Computed values

Q: What does PBE+rVV10L give for WSiC2 [R3m]?
A: The density of states within about 0.2 eV of the Fermi energy is 0.392 states/eV per atom and the average Fermi velocity is 3.421 10⁵ m/s.

Task: estimate the DFT-PBEsol result for a P-for-C substitution (P_C) (site 6 of 6) in TiSiC2 [P3m1] (1 in every 24 substituted).
Answer: lattice parameter along the a axis 3.189 Å, lattice constant c 16.08 Å, mean distance between the dopant and its 4 nearest neighbours 2.246 Å and per-atom volume change ΔV/V_0 2.065 %

Task: estimate the PBE+D3(BJ) result for a two-dimensional crystal of BiSbSeS2 (remark: doubtful: it includes the strain energy of another functional's geometry).
Answer: mixing energy relative to isostructural BiSbS3 and BiSbSe3 sheets 4.317 meV per atom

In the lab, bulk SiC (cubic, F-43m) shows a smallest direct gap of 6.0 eV (300 K).
Task: estimate the DFT-PBE result for the (110) surface of 3C-SiC [F-43m] (7.7 Å film, hydrogen-capped).
Answer: calculated minimum vertical band gap 2.201 eV